CdTe, thin (110)-oriented layer, ~14 Å thick by HSE06@PBE → electron affinity 3.67 eV
Li3Zn2SbO6 in C2/m, (010) surface, 9.2 Å film by PBE → electron affinity 3.38 eV
Sr2ZrTiO6(100) slab in I4/m, 8.4 Å thick layer by PBE → electron affinity 3.02 eV
SnSi3(11-20) slab in P3m1, H-passivated thin film, t = 8.1 Å by LDA → electron affinity 3.42 eV
Ga2AlAs3(010) slab in Imm2, 18.1 Å thick layer by optB88-vdW → electron affinity 4.38 eV
In2Ga2SSe3 in Cm, sheet, 1 layer by r2SCAN+D3(BJ) (remark: doubtful) → electron affinity 4.25 eV
B1 MgO(110) slab, 4.5 Å thick layer by PBEsol → electron affinity 3.17 eV; vs experiment: MgO (rocksalt, Fm-3m): electron affinity = 0.85 eV (300 K)
InGaPSb(11-20) slab in R3m, 8.4 Å thick layer by PBE+D3(BJ) → electron affinity 3.92 eV
niningerite (MgS), (110)-oriented surface, 20.1 Å thick layer by PBEsol+D3(BJ) → electron affinity 3.29 eV
Mg2Si(111) slab in Fm-3m, 11.0 Å thick layer by RPBE → electron affinity 2.64 eV
rock-salt CaO in Fm-3m, (001) surface, 14.5 Å film by PBE → electron affinity 1.14 eV; vs experiment: CaO (Fm-3m): electron affinity = 1 eV
chalcopyrite MgSnAs2(110) slab, 6.5 Å thick layer by LDA → electron affinity 4.75 eV
Pb4CdSTe4(11-20) slab in R3m, 8.8 Å thick layer by r2SCAN → electron affinity 3.65 eV
InGaO3(0001) slab in R-3, 9.4 Å thick layer by LDA → electron affinity 5.07 eV
SiO2(100) slab in P21, 4.3 Å thick layer by PBE0@PBE → electron affinity 1.90 eV; vs experiment: SiO2 (amorphous): electron affinity = 0.9 eV (298 K)
AlInN2(11-20) slab in R3m, 4.9 Å thick layer by HSE06@PBE → electron affinity 4.22 eV
InGa3As4(010) slab in Cm, 6.1 Å thick layer by PBE → electron affinity 4.28 eV
Cd3SeTe2(100) slab in I-4m2, 9.0 Å thick layer by PBE+D3(BJ) → electron affinity 3.97 eV
Sn2SSe(11-20) slab in R-3m, 8.3 Å thick layer by r2SCAN → electron affinity 3.72 eV
ZnCl2 in Pna21, (010) surface, 11.7 Å film by PBEsol → electron affinity 3.95 eV
KMgAs(100) slab in P4/nmm, 4.6 Å thick layer by PBE → electron affinity 1.67 eV
Ga2PAs(11-20) slab in P3m1, 4.0 Å thick layer by PBEsol → electron affinity 3.82 eV
MgCd2Zn3O6(100) slab in C2, 15.2 Å thick layer by r2SCAN → electron affinity 4.73 eV
LiBC(11-20) slab in P63/mmc, 5.5 Å thick layer by r2SCAN → electron affinity 3.27 eV